First-principles data

hydroxylated α-cristobalite SiO2(101) (single silanols, 4.9 OH/nm²), reaction O-SiMe2Cl* + H2O → O-SiMe2(OH)* + HCl (co-reactant's ligand exchange; following O-H* + SiMe2Cl2 → O-SiMe2Cl* + HCl; the grafted Si is bonded to one O of the surface), 1.63 nm² cell by RPBE//r2SCAN+rVV10 (remark: not checked against measurements) → reactant Ead (negative for exothermic adsorption) -0.34 eV, E(separated products) − E(separated reactants) -0.06 eV, ΔE_rxn from separated reactants to products still adsorbed on the surface -0.20 eV, desorption energy E_des of the gaseous product 0.13 eV